First-principles data

LAK with a full core hole on r2SCAN geometries gives an O atom (neighbours Zn at 1.91 Å (which has 4 O), Zn at 1.99 Å (4 O), Zn at 2.06 Å (4 O), In at 2.17 Å (6 O)) in amorphous oxide with a metal composition of In:Ga:Zn = 1:1:4 (defect-free, quenched sample 2, 1 eV broadening, energy scale calibrated to ZnO's measured peak) (remark: not checked against measurements; a learned potential made the glass) a σ_peak (O K-edge absorption, 1st of 2 peaks) of 1.31 Mb and an O K-edge XAS intensity at the top of peak 2 of 2 (as a cross section) of 0.52 Mb.
rev-vdW-DF2 predicts that the reaction Mo((CH3)3CNH)(NH2)* → Mo((CH3)3CNH)(NH)* + H* on Mo/N-terminated β-Mo2N(001) (remark: this method puts whole depositions too far uphill; the program warned about an electronic state) has a reaction energy for separately adsorbed reactants and products of -0.09 eV.
LAK on r2SCAN geometries predicts that an O atom (of a hydroxyl; neighbours In at 2.06 Å (which has 5 O), In at 2.12 Å (6 O); H at 0.974 Å; 0.97 Å from the defect) at interstitial H (charge -1; as a hydroxyl; nearest metals Zn at 2.2 Å, In at 2.4 Å, In at 2.6 Å, Ga at 2.7 Å and Zn at 3.2 Å) in amorphous oxide with a metal composition of In:Ga:Zn = 4:1:1 (remark: such values missed their lab check; a learned potential made the glass; the structure isn't a minimum in HSE06; metals trap two of the electrons, and in HSE06 such forms are almost never as stable as charge +1; includes a lasting rearrangement of the glass) has a nuclear quadrupole coupling constant C_Q of ¹⁷O of 6.62 MHz and an asymmetry parameter η of the electric field gradient tensor of 0.82.
DFT (r2SCAN) gives Si substituting for Co at the coincidence interface of Si-terminated CoSi2(111) with N-terminated wurtzite AlN(000-1) (one antisite atom per 1.10 nm², matched at 9:13 surface cells, rotated by 13.9°, AlN strained by 0.7% and 0.7%) (remark: not checked against measurements; an idealized interface, with no sites tried inside the AlN) a segregation energy at the most stable site, relative to a substitutional site in bulk CoSi2 (negative = favorable segregation) of -0.74 eV.
HSE06 on r2SCAN+rVV10 geometries predicts that antipolar o-Hf0.5Zr0.5O2 (Pbca) with 12.5% of cation sites occupied by In and 12.5% by Nb (stress-free, one quasi-random Hf12Zr12In4Nb4O64 cell) (remark: not checked against measurements) has a ΔE vs. Pca2_1 of -5.3 meV per formula unit.
LDA on r2SCAN+rVV10 geometries predicts that the (31-40)-oriented 180° domain wall in MgSe with the wurtzite structure (an IDB* with a kink every 3½ cells, whose step moves those kinks) (remark: not checked against measurements) has a domain wall energy of 90.9 mJ/m² and an energy barrier for domain-wall motion by one step, per unit area of 44.5 mJ/m².
transition-state theory on optB88-vdW//r2SCAN+rVV10 gives the reaction Mo(cht)(CO)3 → Mo(cht)(CO)2* + CO* (Mo(cht)(CO)3 = tricarbonyl(cycloheptatriene)molybdenum) at a full inhibitor layer of pyridine (bound by pyridine → C5H4N* + ½ H2; 4.6 per nm²), less one molecule per cell, on bare Mo(110) surface (1.54 nm² cell, gas at 10 Pa) (remark: not checked against measurements; a spectator ligand has slipped on or left its metal; from a constrained structure, not a true saddle; the inhibitors move aside, over an unknown barrier; the top may be a constrained point on the way into the layer; with estimated vibrations) a decadic logarithm of the reverse reaction rate constant, k in s⁻¹, at 250 °C of -8.4.
HSE06-D3(BJ)//r2SCAN+rVV10 gives the etch step (*O)3Ti(OH) + HCl(g) → (*O)3TiCl + H2O(g) (HCl replacing OH; Ti in place of the reacting Si atom) on α-cristobalite SiO2(101) with 4.9 single silanols per nm² (1.63 nm² cell) a calculated Eg of the thin slab before reaction, surface states included of 6.40 eV, a pre-reaction highest occupied energy level of the slab with respect to vacuum of -9.17 eV, a lowest unoccupied orbital energy of the initial slab on the absolute vacuum scale of -2.77 eV, a calculated electronic gap of the thin product slab (surface states included, no gas-phase products present) of 5.95 eV, a slab HOMO energy vs. vacuum after reaction, with any gas-phase product removed of -9.14 eV and a vacuum-aligned lowest unoccupied level of the product slab, free of gaseous products of -3.20 eV.
DD-r2SCAN predicts that a C self-interstitial next to H in an interstitial position in 4H-SiC (in its lowest form at each charge) (remark: not checked against measurements) has a lowest of the three principal elastic dipole components, charge -1, Fermi level pinned to the VBM (positive = lattice dilation) of 10.7 eV, a middle eigenvalue of the elastic dipole tensor, charge state -1, EF at the valence band maximum (positive for lattice expansion) of 19.7 eV and a largest elastic dipole eigenvalue at charge -1, Fermi energy at the valence-band maximum (positive if the lattice expands) of 30.2 eV.
harmonic transition-state theory on RPBE//rev-vdW-DF2 predicts that AlH(CH3)* → Al(CH3)* + H* on Al/Ir-terminated IrAl(110) (remark: a bond is so stretched that an adsorbate may be little more than its pieces) has a base-10 logarithm of the forward reaction rate constant in s⁻¹ at 200 °C of 11.9, a base-10 logarithm of the forward reaction rate constant in s⁻¹ at 300 °C of 12.1 and a base-10 logarithm of the forward reaction rate constant in s⁻¹ at 400 °C of 12.3.
r2SCAN+rVV10 predicts that HfCp(NMe2)3 adsorbed on Si(100)-(2×1), with one F on each dimer atom (coverage 0.85 per nm², intact) (remark: partly dissociated, with a bond stretched by over 18%; at best metastable, as a reacted form is lower in r2SCAN+rVV10) has a Bader net charge on the adsorbed molecule or its fragments of 0.13 e and a vacuum level shift ΔE_vac due to adsorption of -1.49 eV.
r2SCAN+rVV10 with HSE06 band edges gives Fe in an interstitial position in cubic InP (F-43m, cubic) (remark: a lower state may be missing; less sure for a partly filled d or f shell) a (+2/+1) CTL above the VBM of 0.55 eV and a (+2/+1) CTL below the CBM of 0.86 eV.